Computed values

r2SCAN-D4//ωB97X-D3(BJ) run on prereaction complex for gas-phase formation of MoH(CH2CHCHCH2)2(NH2) from Mo(CH2CHCHCH2)2 and NH3 by oxidative addition (OA), triplet state (remark: not checked against measurements) finished: enthalpy at 298 K relative to the separated reactants = -76.1 kJ/mol
harmonic transition-state theory on optB88-vdW//rev-vdW-DF2 run on formation of SiHCl2* and Cl* from SiHCl3* on the Co/Si-terminated CoSi(100) slab with PF3 preadsorbed at a surface density of 4.3 nm⁻², slab area 1.17 × 10⁻¹⁴ cm² per cell (remark: the same calculation in rev-vdW-DF2 missed its lab check on clean surfaces' barriers; the saddle has no imaginary mode on a rigid slab; an earlier saddle may be higher) finished: log10 of the backward rate constant in s⁻¹ (300 °C, per site at unit coverages) = -3.3, log10 of the reaction probability per collision from the gas (300 °C, if the layer doesn't block it) = -10.7
r2SCAN on HSE06 geometries run on C-type yttrium oxide, H_i-H_i complex, charge -1, spin 1/2, about C3 symmetry, nucleus: Y with 6 O at 2.27 to 2.31 Å, 4.36 Å from the atom with the most spin, mean of 3 alike (remark: this charge is never the stable one; the isotropic part lacks core polarization) finished: isotropic ⁸⁹Y hyperfine coupling a = -3.47 MHz, axial ⁸⁹Y hyperfine coupling b (A∥ = a + 2b) = -0.50 MHz
r2SCAN+rVV10//rev-vdW-DF2 run on the reaction Ru(Me-amd)2(CO)2* → Ru(Me-amd)2(CO)* + CO* on Al-terminated RuAl(100) precovered with 2.5 CH3 per nm², 1.61 nm² cell, Me-amd: N,N'-dimethylacetamidinate (remark: the same calculation in rev-vdW-DF2 missed its lab check on clean surfaces' barriers; the barrier may be far too high, as the path may not begin at the reactant's lowest pose; the saddle has no imaginary mode on a rigid slab; any barrier to entering the layer is left out; DFT didn't follow the whole path) finished: energy of the transition state relative to the gas-phase reactant = -1.79 eV
r2SCAN run on amorphous mixed oxide of indium, gallium and zinc in the atomic proportions 4:1:1, O atom (bonded to 3 In and 1 Ga; 3.12 Å from the defect) at an O vacancy holding one H (charge +1; as H on metal; the missing O was bonded to 3 In; nearest metals In at 2.1 Å, In at 2.3 Å, In at 2.5 Å, In at 3.1 Å and In at 3.2 Å) (remark: such values missed their lab check; a learned potential made the glass; the sign means little, as η is near 1) finished: quadrupole coupling C_Q of ¹⁷O = -1.92 MHz, field-gradient asymmetry η = 0.91
r2SCAN-D4//ωB97X-D3(BJ) run on product complex of the gas-phase abstraction Cu(iPr-amd) + O → Cu(CH3CH(CH3)NC(CH2)NCH(CH3)CH3) + OH, triplet; iPr-amd: N,N'-diisopropylacetamidinate (remark: not checked against measurements) finished: enthalpy at 298 K relative to the separated reactants = -386.6 kJ/mol
HISS run on O vacancy with added NH near the interface of amorphous HfO2 on amorphous SiO2, 0.3 Å from interface 1 on the amorphous HfO2 side (remark: one site in one model; a lower structure may be missing; not checked against measurements) finished: passivation reaction energy (negative if exothermic) exchanging atoms with N2 molecules and H2 molecules (Fermi level at mid-gap of amorphous HfO2) = -1.79 eV, passivation reaction energy (negative if exothermic) from NH3, releasing H2 (Fermi level at mid-gap of amorphous HfO2) = -0.57 eV
HSE06 on r2SCAN+rVV10 geometries run on layered hexagonal (held flat) AlN with Be on 4.17% of the cation sites and Si on 4.17% of the cation sites, stress-free, one quasi-random Al44Be2Si2N48 cell (remark: not checked against measurements) finished: energy relative to the wurtzite phase = 237.7 meV per formula unit
HSE06 run on Si vacancy near the interface of a HfO2/SiO2 stack on Si(110), 2.7 Å into the Si from interface 4, the lower (110) face of Si against SiO2, at a site bonded to 4 Si (remark: one site in one model; a nearby site is lower; a lower state of another sort isn't counted; this method missed its lab check) finished: effective correlation energy U (charge -1) = 0.43 eV
r2SCAN+rVV10 run on amorphous phase of Si4O5N2, reaction Si-N + HBr → Si-Br + H-N of one molecule with one Si-N bond, one representative scissile bond of 1.73 Å making angles of 123° and 125° at N, first shells: 2 O and 2 N around the attacked Si, 3 Si around the leaving N (remark: a learned potential made the glass; rough, as the saddle's unstable mode wasn't resolved; the attacked bond doesn't fully break) finished: zero-point correction to the transition-state energy (relative to the free gas and the empty glass) = 0.04 eV
r2SCAN+rVV10 run on SF6 adsorbed at the a-HfO2 surface with an F density of 6.7 per nm², 0.84 intact molecules per nm² (remark: not checked against measurements; one small patch, and a learned potential made the glass; the surface is metastable, as it has a lower form) finished: adsorption energy (negative if bound) = -0.54 eV
CCSD(T)//ωB97X-D3(BJ) run on gaseous RuO2F, name: fluorodioxoruthenium (remark: not checked against measurements; this method's vertical and adiabatic electronic energies are in an impossible order, so at least one is poor) finished: vertical ionization energy = 10.86 eV
DD-RSH-CAM run on ZnMgO2 (No. 26), W_Mg defect, ordered alloy (remark: spin-orbit coupling matters here, and is left out; less sure for a partly filled d or f shell; the host's gap may be too wide) finished: transition level above valence band (+4/+3) = 2.38 eV, transition level below conduction band (+4/+3) = 3.35 eV, transition level above valence band (+3/+2) = 2.97 eV, transition level below conduction band (+3/+2) = 2.76 eV, transition level above valence band (+2/+1) = 4.88 eV, transition level below conduction band (+2/+1) = 0.85 eV
harmonic transition-state theory on r2SCAN+rVV10//rev-vdW-DF2 run on the reaction SiCl3CH3* → SiCl2CH3* + Cl* on Co/Si-terminated CoSi2(110) (remark: the same calculation in rev-vdW-DF2 missed its lab check on barriers) finished: log10 of the forward rate constant in s⁻¹ (200 °C) = 5.1, log10 of the forward rate constant in s⁻¹ (300 °C) = 6.2, log10 of the forward rate constant in s⁻¹ (400 °C) = 7.1, log10 of the backward rate constant in s⁻¹ (300 °C, per site at unit coverages) = -1.8, log10 of the reaction probability per collision from the gas (300 °C) = -5.7
ωB97M-V/SMD//B3LYP-D4 run on the second intermediate in the aqueous cleavage of the Si-N bond of Si(OH)3-N(CH3)SiH3 (a cluster model of SiCN) by water (helped by H3PO4), 3 further explicit waters, etchant at 1 mol/L, associative path; at this point: adduct finished: Si-N Wiberg bond order (bond to the leaving group) = 0.41, intrinsic atomic orbital charge on the central Si = 1.85 e, intrinsic atomic orbital charge on the leaving N = -0.78 e
r2SCAN run on β-silicon nitride, Ti_Si-C_Si complex, lowest-energy configuration for each charge state (remark: its two charges lie on unlike sites or axes; not checked against measurements) finished: transition level above valence band (0/-1) = 2.89 eV, pressure coefficient of the transition level's height above the valence band (0/-1) = 43 meV/GPa, pressure coefficient of the transition level's depth below the conduction band (0/-1) = -29 meV/GPa
ωB97X-D3(BJ) run on transition state for gas-phase oxidative addition of Si2H6 to CoH(PF3)3 to give CoH(SiH3)2(PF3)3, along the singlet reaction coordinate finished: magnitude of the imaginary frequency = 411 cm-1, total Hirshfeld charge on the first reactant's atoms = -0.02 e
B3LYP-D4/C-PCM run on the aqueous cleavage of the Si-Si bond of SiF-Si at a corner of a ten-atom cage cut from silicon and capped with H, as on a (111) face (a cluster model of silicon) by HF with H3O⁺, 3 further explicit waters, etchant at 1 mol/L, its parts already together, associative path (remark: this method missed its lab check) finished: Gibbs energy rise at 25 °C (between the two points that set ωB97M-V's barrier) = 148.0 kJ/mol
RPBE//r2SCAN+rVV10 run on (1-102)-oriented α-Al2O3 with 4.1 HBr/nm² adsorbed on a previously adsorbate-free surface, removal of one surface atom as AlBr3(g), periodic surface cell, 1.22 nm² in area (remark: not checked against measurements; an upper bound) finished: removal energy (at the easiest site found, with any ligands taken from the surface) = 4.14 eV
ωB97M-V//ωB97X-D3(BJ) run on the gas-phase ion-pair formation e⁻ + Cr(C6H6)(CO)3 → Cr(C6H6)(CO)2⁻ + CO⁺ + e⁻ (remark: not checked against measurements; the double hybrid and the other functionals disagree) finished: thermochemical threshold energy at 0 K = 15.20 eV
r2SCAN run on tantalum hemicarbide (No. 164), vacancy-mediated Li diffusion, Ta-site substitutional–vacancy pair, vacancy also on the Ta site finished: magnetic moment of Li (in the lowest state) = 0 μB, relaxation volume (in the lowest state) = -2.4 Å³, shortest Li-C distance (in the lowest state) = 2.15 Å
ωB97M-V/SMD//B3LYP-D4 run on HF-mediated Ge–O bond scission in the GeO2 model cluster Ge(OH)3-OGe(OH)3 in water, 2 added explicit waters, c(etchant) = 1 mol/L, along the associative path (remark: this method missed its lab check; the vibrations don't confirm a saddle) finished: Gibbs energy of the third transition state relative to the separated reactants (Ge-O breaks, 25 °C) = 20.2 kJ/mol
PBEsol run on hexagonal boron nitride, N_B-C_B complex, at the measured lattice, charge 0, C1 symmetry, local vibrational mode: the only one, mainly a stretch of N-C (remark: may lie within the host's longitudinal optical band) finished: harmonic wavenumber = 1571 cm-1
r2SCAN+rVV10 run on OH-terminated α-cristobalite SiO2(101) with 4.9 OH nm⁻² as single silanols, reaction O-Sc(C5H5)2* + H2O → O-Sc(C5H5)(OH)* + CpH (co-reactant's ligand exchange; following O-H* + ScCp3 → O-Sc(C5H5)2* + CpH; the grafted Sc is bonded to one O and one OH of the surface), simulation box cross-sectional area: 1.63 nm2 finished: Sc-O distance at the transition state (a bond that the reaction forms) = 2.06 Å, H-O distance at the transition state (a bond that the reaction forms) = 1.40 Å, H-C distance at the transition state (a bond that the reaction forms) = 1.27 Å, O-H distance at the transition state (a bond that the reaction breaks, shorter of two) = 1.06 Å, O-H distance at the transition state (a bond that the reaction breaks, longer of two) = 1.39 Å, Sc-C distance at the transition state (a bond that the reaction breaks, shortest of 5) = 2.57 Å
r2SCAN with HSE06 band edges run on AlInP2 (No. 115), K_i defect, at the chemical-potential limit giving the lowest formation energy, Δμ(K) = -0.84 eV (elemental reference) (remark: a lower state may be missing; not checked against measurements) finished: formation energy with Fermi level at valence band top (charge +1) = 2.36 eV, formation energy with Fermi level in mid gap = 3.50 eV
r2SCAN+rVV10//rev-vdW-DF2 run on CH2OH* → CHOH* + H* on Si-terminated HfSi(210) (b < c < a) (remark: not checked against measurements) finished: reaction energy (each species adsorbed separately) = -0.05 eV
r2SCAN ΔSCF run on 4H-SiC (P63mc), Be on Si's site next to Cl on C's site, 4H polytype, charge +1, on the C site with 4 Si at 1.89 Å and the Si site with 4 C at 1.89 to 1.90 Å, atom: Be with 3 C at 1.80 to 1.81 Å and 1 Cl at 2.25 Å, part of the defect (remark: such values missed their lab check, which had only other elements; functionals differ on Be's initial-state shifts) finished: initial-state part of the Be 1s shift (relative to Be on Si's site at charge -2) = 1.52 eV, final-state (screening) part of the Be 1s shift (relative to Be on Si's site at charge -2) = 0.31 eV
r2SCAN+rVV10 run on rock-salt phase of Al0.67Sc0.33N containing 2.08 at.% Hf (cation basis) and 2.08 at.% C (anion basis), zero stress, one Al31Sc16HfCN47 special quasirandom structure (SQS) finished: volume per cation site = 18.93 Å³
ωB97X-D3(BJ) run on post-reaction complex for the gas-phase ligand metathesis Ta(CH3)2I3 + Al(CH3)3 → Ta(CH3)3I2 + Al(CH3)2I, 2S+1 = 1 finished: entropy at 298 K and 1 bar relative to the separated reactants = -193.6 J/(mol K), I-Al distance (additional bond between the two reactants) = 2.66 Å, I-Al Mayer bond order (additional bond between the two reactants) = 0.57, total Hirshfeld charge on the first reactant's atoms = 0.14 e
transition-state theory with Eckart tunneling on r2SCAN-D4//ωB97X-D3(BJ) run on the gas-phase protolysis Al(CH3)ClF + HF → AlClF2 + CH4 (remark: the same calculation in ωB97M-V missed its lab check on rates; overstated, as the saddle lies below the reactants) finished: log10 of the rate constant in cm³ molecule⁻¹ s⁻¹ (100 °C, high-pressure limit) = -9.4, log10 of the rate constant in cm³ molecule⁻¹ s⁻¹ (200 °C, high-pressure limit) = -9.8, log10 of the rate constant in cm³ molecule⁻¹ s⁻¹ (300 °C, high-pressure limit) = -10.2, log10 of the rate constant in cm³ molecule⁻¹ s⁻¹ (400 °C, high-pressure limit) = -10.6
r2SCAN ΔSCF run on amorphous In-Ga-Zn oxide (In:Ga:Zn = 1:4:1), O atom (neighbours Ga at 1.82 Å (which has 4 O), Ga at 1.87 Å (4 O), Ga at 2.19 Å (5 O); 2.62 Å from the defect) at an O vacancy (charge +2; the missing O was bonded to 2 Ga and 1 Zn; nearest metals Ga at 1.6 Å, Ga at 2.4 Å, Zn at 2.7 Å, Ga at 3.0 Å and Ga at 3.5 Å) (remark: not checked against measurements; a learned potential made the glass; includes a lasting rearrangement of the glass; without the cell's charged background, about 0.2 eV higher per unit of positive charge) finished: core-level O 1s binding-energy shift (relative to its element's mean in the defect-free film) = 0.62 eV
optB86b-vdW run on a parallel bilayer of Bi2Se3 sliding from AbCaB CaBcA to AbCaB AbCaB stacking, sites lettered from the bottom, anions in capitals (remark: not checked against measurements; sensitive to the choice of valence shells) finished: interlayer binding energy (in AbCaB CaBcA stacking) = 22.66 meV/Å², sliding barrier (out of AbCaB CaBcA stacking) = 49.16 meV per unit cell, sliding barrier per area (out of AbCaB CaBcA stacking) = 3.326 meV/Å², sliding barrier (out of AbCaB AbCaB stacking) = 11.02 meV per unit cell, peak interlayer shear stress (out of AbCaB CaBcA stacking) = 635 MPa